According to r²SCAN, the (111) Li$_{2}$AgSb surface (F$\bar{4}$3m) has an E$_{surf}$ of 0.50 J m⁻². At the r²SCAN level, 2H-LiTaS$_{2}$ (P6$_{3}$/mmc) shows a magnetic moment of 0.00 μB per atom. At the r²SCAN level, the (102) surface of SrCoN (P42/mmc) shows an E$_{surf}$ of 1.19 J m⁻². According to r2SCAN+rVV10, HgInAsSe (R3m) has a computed band gap E$_{g}$ of 0.00 eV.